* bare AlN(10-10), reaction NH3(g) → NH2* + H* (dissociative adsorption; NH2 goes to the Al atom and H to the N atom) at two bonded surface atoms (bare Al and bare N), cell cross-section 1.23 nm² parallel to the surface: r²SCAN+rVV10 d_N-Al (new bond, final state) 1.80 Å, d_H-N (new bond, final state) 1.02 Å